Computed values

BaCrF5 [C2/c]
functional: r²SCAN+U
average net Bader charge per Ba atom: 1.75 e
average net Bader charge per Cr atom: 2.08 e
average net Bader charge per F atom: -0.77 e

CaRu2GeP [I4mm]
functional: r2SCAN
average net Bader charge per Ca atom: 1.42 e
average net Bader charge per Ru atom: -0.40 e
average net Bader charge per Ge atom: -0.08 e
average net Bader charge per P atom: -0.54 e

OsSbAs [Pmn21]
functional: r2SCAN
average volume per atom: 19.3 Å³ per atom

ZrV2Al4 [I4/mmm]
functional: r2SCAN
average net Bader charge per Zr atom: 1.22 e
average net Bader charge per V atom: 0.31 e
average net Bader charge per Al atom: -0.46 e

Ag2GeTeS2 [Imm2]
functional: r²SCAN+rVV10
energy above hull (E_hull): 37 meV atom⁻¹
atomisation energy per atom: 3.38 eV/atom
density: 5.35 g/cm^3
formation energy with SOC: -0.201 eV/atom

RbV2IO8 [C2/m]
functional: r2SCAN
me*: 1.10 mₑ

Cs2Y2Bi2S [I4/mmm]
functional: r²SCAN+rVV10
average net Bader charge per Cs atom: 0.70 e
average net Bader charge per Y atom: 1.74 e
average net Bader charge per Bi atom: -1.67 e
average net Bader charge per S atom: -1.53 e

LaErS3 [Pnma]
functional: r²SCAN shifted to the HSE06 gap
a-axis refractive index at 589 nm: 2.76
refractive index for 589 nm light polarised parallel to the b-axis: 2.75
refractive index along the c axis at 589 nm: 2.70